α-Al2O3 (R-3c), Ga on Al's site next to interstitial O, in its lowest form at each charge
functional: DD-r2SCAN
remark: not checked against measurements
relaxation volume (charge -2, Fermi level at the valence band top): 13.5 Å³
relaxation volume (charge -2, Fermi level at the conduction band bottom): -2.6 Å³
slope of the formation energy with tensile biaxial strain in the (001) plane (charge -2, Fermi level at the valence band top): -615 meV/%
slope of the formation energy with tensile strain under uniaxial stress along [100] (charge -2, Fermi level at the valence band top, minimum over orientations): -233 meV/%
slope of the formation energy with tensile strain under uniaxial stress along [100] (charge -2, Fermi level at the valence band top, maximum over orientations): -200 meV/%

diamond cubic silicon (Fd-3m, #227), complex of a bismuth substitutional and a platinum substitutional (Bi_Si–Pt_Si), in its lowest form at each charge
functional: r2SCAN meta-GGA
remark: the spin is unsure
relaxation volume (charge 0): 14.5 Å³
slope of the formation energy with tensile biaxial strain in the (001) plane (charge 0, minimum over orientations): -196 meV/%
slope of the formation energy with tensile biaxial strain in the (001) plane (charge 0, maximum over orientations): -47 meV/%
slope of the formation energy with tensile strain under uniaxial stress along [110] (charge 0, minimum over orientations): -152 meV/%
slope of the formation energy with tensile strain under uniaxial stress along [110] (charge 0, maximum over orientations): 9 meV/%

ordered Hf0.5Zr0.5O2 (Pc, #7), complex of a lanthanum atom occupying a hafnium lattice site and a tungsten atom occupying a hafnium lattice site (La_Hf–W_Hf), an ordered alloy, in its lowest form at each charge
functional: HSE06 hybrid DFT
remark: not checked against measurements
relaxation volume (charge -1, Fermi level at the valence band top): 11.9 Å³
relaxation volume (charge -1, Fermi level at the conduction band bottom): 10.2 Å³

β-silicon nitride (P63/m, #176), complex of a carbon atom occupying a silicon lattice site and a silicon vacancy (C_Si–V_Si), in its lowest form at each charge
functional: HSE06 hybrid DFT
remark: the spin is unsure; not checked against measurements
relaxation volume (charge 0): -1.5 Å³

zircon-type hafnium orthosilicate, complex of a boron atom occupying a silicon lattice site and a lanthanum atom occupying a hafnium lattice site (B_Si–La_Hf), in its lowest form at each charge
functional: HSE06 hybrid DFT
remark: the pair may not be bound; not checked against measurements
relaxation volume (charge -2, Fermi level at the valence band top): 11.8 Å³
relaxation volume (charge -2, Fermi level at the conduction band bottom): 4.0 Å³
slope of the formation energy with tensile biaxial strain in the (001) plane (charge -2, Fermi level at the valence band top): -262 meV/%
slope of the formation energy with tensile strain under uniaxial stress along [100] (charge -2, Fermi level at the valence band top, minimum over orientations): -126 meV/%
slope of the formation energy with tensile strain under uniaxial stress along [100] (charge -2, Fermi level at the valence band top, maximum over orientations): -123 meV/%

cubic boron arsenide (F-43m, #216), complex of an arsenic-on-boron antisite and a beryllium atom occupying a boron lattice site (As_B–Be_B), in its lowest form at each charge
functional: DD-r2SCAN
remark: not checked against measurements
relaxation volume (charge 0): 22.8 Å³
slope of the formation energy with tensile biaxial strain in the (001) plane (charge 0, minimum over orientations): -324 meV/%
slope of the formation energy with tensile biaxial strain in the (001) plane (charge 0, maximum over orientations): -305 meV/%
slope of the formation energy with tensile strain under uniaxial stress along [110] (charge 0, minimum over orientations): -170 meV/%
slope of the formation energy with tensile strain under uniaxial stress along [110] (charge 0, maximum over orientations): -130 meV/%

CoSi2 (cobalt disilicide) (Fm-3m, #225), complex of chromium in an interstitial position and a cobalt vacancy (Cr_i–V_Co), in a hole beside the vacant site
functional: r2SCAN meta-GGA
remark: it's magnetic in only some functionals
relaxation volume (192-site supercell): 3.8 Å³
distance from the defect atom to the nearest Si atom: 2.39 Å
distance from the Cr defect atom to the center of the vacant site: 2.64 Å
Bader charge of the Cr defect atom: 0.55 e
local magnetic moment of the Cr defect atom along the cell's: 1.56 μB

4H-silicon carbide, niobium atom occupying a silicon lattice site (Nb_Si), in its lowest form at each charge
functional: DD-r2SCAN
remark: not checked against measurements
relaxation volume (charge -1, Fermi level at the valence band top): 10.0 Å³
relaxation volume (charge -1, Fermi level at the conduction band bottom): 9.5 Å³
slope of the formation energy with tensile biaxial strain in the (001) plane (charge -1, Fermi level at the valence band top): -319 meV/%
slope of the formation energy with tensile strain under uniaxial stress along [100] (charge -1, Fermi level at the valence band top): -127 meV/%